Si2Se, neutral silicon-site vacancy (next to 4 Si) in a sheet, 24-atom cell | HSE06 hybrid DFT | computed largest Eg near the Fermi energy: 0.881 eV | computed energy gap between occupied and unoccupied states: 0.881 eV
Ni4AuZn3 (Pmma), neutral nickel-on-zinc antisite (site 3 of 3), 32-atom cell | AM05 | D(E) averaged from about 0.4 eV below to about 0.4 eV above EF: 0.787 states/eV per atom
Pt2Sn3 (P63/mmc) | r2SCAN-L | D(E) averaged from about 0.4 eV below to about 0.4 eV above EF: 0.331 states/eV per atom
K2Li2TiS4 (P1) | HSE06 hybrid DFT | computed energy band gap: 1.53 eV
EuH2 (europium(II) hydride) (Pnma), (001) facet, 3.5 Å film | DFT (PBEsol) | maximum atom-resolved spin moment: 6.592 μB
NbMo2Pt (P42/mmc), neutral molybdenum-on-platinum antisite, 32-atom cell | r2SCAN+SOC | D(E) averaged from about 0.4 eV below to about 0.4 eV above EF: 0.979 states/eV per atom
Ag8In2Sn (C2/m), (100) facet, 14.3 Å film | MGGAC | WF: 4.35 eV
MgZrSn (P4/nmm) | HSE12 | computed energy band gap: 0.00 eV